Computed values

When LiMnC2O6 (space group P-1, #2) is calculated with r2SCAN+U (remark: without LO-TO splitting), the top zone-centre optical mode is 1513 1/cm.
When ZrO5Se (space group C2/c, #15) is calculated with r2SCAN meta-GGA (remark: without LO-TO splitting), the top zone-centre optical mode is 973 1/cm.
When PtGeF6 (space group C2/m, #12) is calculated with r2SCAN+rVV10 (remark: without LO-TO splitting), the top zone-centre optical mode is 755 1/cm.
We ran r2SCAN meta-GGA on SnAu (space group Pnma, #62) (remark: without LO-TO splitting) and found that its top zone-centre optical mode is 142 1/cm.
When CrSi2-type TaGe2 is calculated with r2SCAN meta-GGA (remark: without LO-TO splitting), the top zone-centre optical mode is 250 1/cm.
We ran r2SCAN+U on VCrLi2O4 (space group C2/m, #12) (remark: without LO-TO splitting) and found that its top zone-centre optical mode is 596 1/cm.
When IrFeBr6 (space group P-31c, #163) is calculated with r2SCAN+U+rVV10 (remark: without LO-TO splitting), the top zone-centre optical mode is 238 1/cm.
When VMoO5 (space group P4/n) is calculated with PBEsol+U (remark: without LO-TO splitting), the top zone-centre optical mode is 966 1/cm.
We ran r2SCAN+rVV10 on C8H16Ba2O14 (space group P-1, #2) (remark: without LO-TO splitting) and found that its top zone-centre optical mode is 3577 1/cm.
We ran r2SCAN+U on MnCaF6 (space group C2/m, #12) (remark: has imaginary modes; without LO-TO splitting) and found that its top zone-centre optical mode is 642 1/cm.
When pyrite-type RuS2 (space group Pa-3, #205) is calculated with r2SCAN meta-GGA (remark: without LO-TO splitting), the top zone-centre optical mode is 430 1/cm.
When YSb5O12 (space group R-3m, #166) is calculated with r2SCAN meta-GGA (remark: without LO-TO splitting), the top zone-centre optical mode is 819 1/cm.